Simulation summary

GGA-PBE run on face-centered cubic Co, Ni_Co defect, 12.5% Ni doping finished: a-axis length = 3.514 Å, mean dopant–neighbour distance over the 12 closest atoms = 2.485 Å, relative change in volume per atom = -0.033 %
DFT-LDA run on CrSBr (Pmmn), two-dimensional crystal, 1-layer-thick film finished: conduction band minimum below the vacuum level = 5.6 eV
GGA-PBE run on In2GaPAs2 (P3m1) finished: a-axis length = 4.217 Å, c-axis length = 10.38 Å
MACE-MPA-0 (machine-learned potential) run on In5AlAs6 (P1), neutral In_As defect (site 5 of 6), 24-atom supercell, elemental reference states finished: formation energy E_f = 1.7 eV
rev-vdW-DF2 run on TaWSe2Te2 (P-6m2), Nb_W defect, sublattice concentration 1/4 (remark: doubtful) finished: D(E) averaged from about 0.4 eV below to about 0.4 eV above EF = 0.518 states/eV per atom
SevenNet-l3i5 (machine-learned potential) run on TiCoSi (P31m), neutral Co_Si defect (next to 6 Co and 3 Ti), 27-atom supercell, elemental reference states finished: formation energy E_f = 1.9 eV
MS2 run on 2H-WTe2 (P6_3/mmc), two-dimensional crystal, 4L finished: harmonic mean of the directional hole effective masses = 0.393 m0
GGA-PBEsol run on MnNiF4 (Cmmm), neutral V_Mn defect, 24 atoms/cell finished: mean outward displacement of first-shell atoms from the defect site = 0.131 Å, maximum displacement of a host atom from its unrelaxed position = 0.214 Å
vdW-DF-cx run on Ba3In2O5F2 (I4/mmm), Ti substituting for In, 1 in 4 (remark: doubtful) finished: net spin magnetization integrated over the cell = 0.124 Bohr magnetons, maximum local spin moment = 0.052 Bohr magnetons
GGA-PBEsol run on ScAlInGaO6 (R3) finished: V/N = 11 A^3/atom
HSE06@PBE run on GaAl2F9 (Cmmm) finished: calculated widest gap in the density of states around EF = 8.515 eV, calculated E_LUMO − E_HOMO = 8.515 eV
GGA-PBE run on InAl3N4 (P3m1), neutral V_In defect, 32-atom supercell, elemental reference states (remark: doubtful: it includes the strain energy of another functional's geometry) finished: formation energy E_f = 4.8 eV